{"compound": "trigonal Sn₂CuAu", "space_group": "P-3m1", "method": "PBE", "remark": "without LO-TO splitting", "highest zone-center phonon [cm-1]": 192}
{"compound": "hexagonal VAlC₂", "space_group": "P6₃mc", "method": "MACE-MPA-0 (machine-learned potential)", "remark": "without LO-TO splitting", "highest zone-center phonon [cm-1]": 654}